With r²SCAN, we obtain for monoclinic Sr₃In₂Sn₄ (C2/m, No. 12) a reflectance at 450 nm of 49 %, a reflectance at 550 nm of 48 %, a reflectance at 633 nm of 45 % and a reflectance at 650 nm of 44 %. Calculations on monoclinic Na₃Mn₂NpS₆ (C2/m, No. 12) with r²SCAN yield an atomic volume of 20.4 Å^3/atom. Calculations on BaIn2As2O7 (R32) with r²SCAN yield an energy offset between the first and second valence bands of 0.00 eV. Calculations on Sr2Sn(Se4)(OH)6·6H2O (P-1) with r2SCAN+rVV10 yield a linear pressure coefficient of E_g of -32.6 meV/GPa, a calculated volumetric deformation potential of the energy gap of 1.10 eV, a calculated derivative of the smallest direct gap with respect to ln V of 1.32 eV and a bulk modulus of 33.9 GPa. Calculations on Ti4Ir2Pt3 (C2/m) with r²SCAN yield a total DOS at the Fermi energy calculated with SOC of 0.65 per eV per atom and a binding energy per atom relative to free atoms (SOC included) of 6.11 eV/atom. With r²SCAN, we obtain for Nb2Ru6B (Fm-3m) a shear modulus μ of 142 GPa, a modulus of elasticity of 366 GPa, a transverse contraction ratio of 0.29, a D_calc of 10.8 g/cm3, a bulk modulus of 290 GPa and an elastic anisotropy index Aᵁ of 0.24. Calculations on rhombohedral KCu₂AsBr₆ (R-3, No. 148) with r2SCAN+rVV10 yield an As 4p orbital occupancy per atom of 2.4, a Br 4p orbital occupancy per atom of 5.4 and an occupied Br 4p band center relative to the valence band maximum of -3.08 eV. With r2SCAN + SOC, we obtain for triclinic C₁₃H₉NO₅ (P-1, No. 2) a SOC-induced valence-band spin splitting of 0.00 meV, a valence-band spin-splitting constant of 0.00 eV Å, a magnitude of the conduction-band spin splitting of 0.00 meV and a k-linear conduction-band spin-splitting coefficient of 0.00 eV Å. With r²SCAN, we obtain for trigonal KNaOsF₆ (P312, No. 149) an Os-site μ_spin magnitude (incl. SOC) of 0.94 μ_B and a total spin magnetization with SOC of 1.88 μB per formula unit. Calculations on triclinic (NH₄)₂Ni(H₂P₂O₇)₂·2H₂O (P-1, No. 2) with r2SCAN+U+rVV10 shifted to the HSE06 gap yield a long-wavelength refractive index of 1.55, a high-frequency relative permittivity of 2.41, an index of refraction n for 589 nm light of 1.56, a long-wavelength Δn of 0.044, a birefringence at 589 nm of 0.045 and an Abbe number V_d of 81. Calculations on orthorhombic Na₂NiVF₇ (Imma, No. 74) with r2SCAN+U yield an electron density-of-states effective mass of 22 m_0, an effective density of states at the conduction band edge at 300 K of 2.7e+21 cm^-3, an energy difference from the first conduction band to the next with the same spin of 0.00 eV, an opposite-spin CB edge relative to the overall CB minimum of 1.26 eV, a valence-band density-of-states effective mass of 16 m_0 and a VB effective density of states at 300 K of 1.5e+21 cm^-3. With r2SCAN+U+rVV10, we obtain for RbMgMoCl6 (P312) a Rb 4p orbital occupancy per atom of 6.0, an occupied Rb 4p band center relative to the valence band maximum of -9.15 eV, a Mo 4d orbital occupancy per atom of 4.5, an occupied Mo 4d band center relative to the valence band maximum of -2.46 eV, a Cl 3p orbital occupancy per atom of 5.6 and an occupied Cl 3p band center relative to the valence band maximum of -2.22 eV.